{"compound": "InAl3As4 (indium aluminum arsenide)", "space_group": "P-43m", "system": "silicon substituting for aluminum, ordered alloy", "method": "r2SCAN", "QTAIM charge of the Si atom with the defect in the +1 charge state [e]": 1.18, "QTAIM charge of the Si atom with the defect in the -1 charge state [e]": 0.55}